Calculated properties

wurtzite GaN with B on 16.7% of the cation sites, (0001) film at +3% biaxial strain, one quasi-random Ga40B8N48 cell, single domain; DFT (PBEsol) (remark: the same calculation in r2SCAN+rVV10 missed its lab check); d33,eff of a clamped film along the film normal 2.97 pm/V
polar orthorhombic (Pca21) Hf0.5Zr0.5O2 with Ce on 6.25% of the cation sites, (001) film at -3% biaxial strain, one quasi-random Hf15Zr15Ce2O64 cell, single domain, axis 1 the long one and 3 along the polarization as counted from fluorite; r²SCAN+rVV10 (remark: not checked against measurements; functionals disagree widely); d33,eff of a clamped film along the film normal -1.57 pm/V
Hf0.5Zr0.5O2 (Pca2₁), (011)-oriented film, ε = +1% (biaxial), one Hf16Zr16O64 special quasirandom structure, monodomain, x1 along the long cell axis, x3 along P referenced to fluorite; r²SCAN+rVV10 (remark: not checked against measurements); d33,eff of a clamped film along the film normal -2.47 pm/V
polar Pca2₁ phase of HfO2 with 3.12 cat.% Sr and compensating vacancies on 1.56% of O sites, (111)-oriented film, ε = -1% (biaxial), one Hf31SrO63 special quasirandom structure, monodomain, x1 along the long cell axis, x3 along P referenced to fluorite; r²SCAN+rVV10 (remark: not checked against measurements); d33,eff of a clamped film along the film normal -2.75 pm/V
AlN (wurtzite), Ca content 16.7% and Si content 16.7% of cation sites, (0001) film, equibiaxial strain 0%, one SQS realization (Al32Ca8Si8N48), single polarization domain; r²SCAN+rVV10 (remark: this method missed its lab check); d33,eff of a clamped film along the film normal 3.50 pm/V
polar Pca2₁ phase of Hf0.5Zr0.5O2 with 6.25 cat.% Lu and compensating vacancies on 1.56% of O sites, (001)-oriented film, ε = 0% (biaxial), one Hf15Zr15Lu2O63 special quasirandom structure, monodomain, x1 along the long cell axis, x3 along P referenced to fluorite; r2SCAN meta-GGA (remark: not checked against measurements); d33,eff of a clamped film along the film normal -3.07 pm/V
wurtzite AlN with Zn on 8.33% of the cation sites and Ti on 8.33% of the cation sites, (0001) film at +3% biaxial strain, one quasi-random Al40Zn4Ti4N48 cell, single domain; DFT-LDA (remark: the same calculation in r2SCAN+rVV10 missed its lab check); d33,eff of a clamped film along the film normal 12.72 pm/V
AlN (wurtzite), Mg content 8.33% and Hf content 8.33% of cation sites, (0001) film, equibiaxial strain +1%, one SQS realization (Al40Mg4Hf4N48), single polarization domain; DFT-LDA (remark: the same calculation in r2SCAN+rVV10 missed its lab check); d33,eff of a clamped film along the film normal 9.04 pm/V
polar orthorhombic (Pca21) Hf0.5Zr0.5O2 with Gd on 6.25% of the cation sites and compensating vacancies on 1.56% of the O sites, (111) film at -3% biaxial strain, one quasi-random Hf15Zr15Gd2O63 cell, single domain, axis 1 the long one and 3 along the polarization as counted from fluorite; DFT-LDA (remark: not checked against measurements); d33,eff of a clamped film along the film normal -5.39 pm/V
wurtzite AlN with Y on 33.3% of the cation sites, (0001) film at +1% biaxial strain, one quasi-random Al32Y16N48 cell, single domain; r2SCAN meta-GGA (remark: the same calculation in r2SCAN+rVV10 missed its lab check); d33,eff of a clamped film along the film normal 10.11 pm/V
polar orthorhombic (Pca21) HfO2 with Ca on 3.12% of the cation sites and compensating vacancies on 1.56% of the O sites, (001) film at +2% biaxial strain, one quasi-random Hf31CaO63 cell, single domain, axis 1 the long one and 3 along the polarization as counted from fluorite; r²SCAN+rVV10 (remark: not checked against measurements); d33,eff of a clamped film along the film normal -5.47 pm/V
AlN (wurtzite), Zn content 16.7% and Si content 16.7% of cation sites, (0001) film, equibiaxial strain -1%, one SQS realization (Al32Zn8Si8N48), single polarization domain; DFT-LDA (remark: the same calculation in r2SCAN+rVV10 missed its lab check); d33,eff of a clamped film along the film normal 2.83 pm/V
polar orthorhombic (Pca21) HfO2, (101) film at +1% biaxial strain, single domain, axis 1 the long one and 3 along the polarization as counted from fluorite; r2SCAN meta-GGA (remark: not checked against measurements); d33,eff of a clamped film along the film normal -3.19 pm/V
wurtzite-structure GaN with 33.3% of its cation sites occupied by Sc, (0001) film, equibiaxial strain 0%, one SQS realization (Ga32Sc16N48), single polarization domain; DFT (PBEsol) (remark: the same calculation in r2SCAN+rVV10 missed its lab check); d33,eff of a clamped film along the film normal 7.68 pm/V
wurtzite-structure GaN with 25% of its cation sites occupied by Sc, (0001) film, equibiaxial strain 0%, one SQS realization (Ga36Sc12N48), single polarization domain; r²SCAN+rVV10 (remark: this method missed its lab check); d33,eff of a clamped film along the film normal 5.64 pm/V
wurtzite GaN with B on 8.33% of the cation sites, (0001) film at +2% biaxial strain, one quasi-random Ga44B4N48 cell, single domain; DFT (PBEsol) (remark: the same calculation in r2SCAN+rVV10 missed its lab check); d33,eff of a clamped film along the film normal 2.53 pm/V